First-principles data

ordered In0.4Al0.6P (Imm2) / PBEsol / minimum optical phonon frequency ω_min at the Γ point (imaginary modes negative): 60.27 1/cm / ⟨ε∞⟩: 9.271 / average lattice thermal conductivity at room temperature: 24.16 W/m-K / Tr(κL)/3 at room temperature with zero isotopic mass variance: 24.20 W/m-K / mean long-wavelength refractive index: 3.045
InPd2Ta (P4/mmm) / HISS / minimum optical phonon frequency ω_min at the Γ point (imaginary modes negative): 102.6 1/cm
Al5CuPt4 (P4/m) / PET-MAD-S 1.6 (machine-learned potential) (remark: doubtful: it relaxed to a cell whose proportions differ from the given one's by over 8%) / minimum optical phonon frequency ω_min at the Γ point (imaginary modes negative): 59.84 1/cm
MoPt3 (Pmmn) / SevenNet-0 (machine-learned potential) / minimum optical phonon frequency ω_min at the Γ point (imaginary modes negative): 60.38 1/cm
In3NSb2 (I-4m2) / LDA / minimum optical phonon frequency ω_min at the Γ point (imaginary modes negative): 26.10 1/cm
Cd2MgPbSSe3 (Pm), cell parameters taken from MgCd2HgSSe3 / PET-OMAD-S (machine-learned potential) / minimum optical phonon frequency ω_min at the Γ point (imaginary modes negative): 24.58 1/cm
zinc-blende InSb (F-43m), -1% uniaxial strain along [110] / PET-OMAD-S+D3(BJ) (machine-learned potential) / minimum optical phonon frequency ω_min at the Γ point (imaginary modes negative): 184.1 1/cm / average lattice thermal conductivity at room temperature: 12.66 W/m-K / Tr(κL)/3 at room temperature with zero isotopic mass variance: 12.74 W/m-K [experiment: unstrained InSb (zincblende, F-43m): thermal conductivity = 18 W/(m K) (298 K)]
monoclinic AlNbO4 (C2/m) / PBEsol / minimum optical phonon frequency ω_min at the Γ point (imaginary modes negative): 120.2 1/cm / ⟨ε∞⟩: 4.192 / mean long-wavelength refractive index: 2.047